DFT results

DFT-LDA predicts that In substituting for Al in CaAuAl (P4/nmm) (1 in 8) has a density of states within about 0.4 eV of the Fermi level of 0.469 states/eV per atom.
HSE gives an iridium substitutional on titanium (Ir_{Ti}) in LiNbO3-type magnesium titanate (R3c, No. 161) (25% Ir) a computed widest gap near the Fermi level of 1.454 eV, a computed gap between filled and empty levels of 1.454 eV, a net spin moment of the cell of 1 μB and a largest spin moment on one atom of 0.571 μB. As measured, undoped MgTiO3 (geikielite, R-3) has a band gap of 3.7 eV.
mTASK gives Ba2Ir3O9 (I23, No. 197) a density of states within about 0.4 eV of the Fermi level of 0.481 states/eV per atom.
HSEsol predicts that the Ag3Al7 (110) surface (C2/m, No. 12) (5.8 Å film) has a work function of 4.14 eV.
r²SCAN predicts that an arsenic substitutional on oxygen (As_{O}) (6-fold site) in Ba4Ir2O9 (P-3m1, No. 164) (1 in 18) has a change in volume per atom of 0.915 %.
r²SCAN gives Co3Zn (R-3m) a volume of 11.4 Å³ per atom.
GGA-PBEsol predicts that a (10-10) film of La3RuIn (about 13 Å thick (on the ordered crystal's own axes), with Y for the outermost La) has a work function of 3.13 eV.
vdW-DF-cx gives the Al3PAs2 (10-10) surface (P6_3mc, No. 186) (6.9 Å film) an electron affinity of 3.93 eV.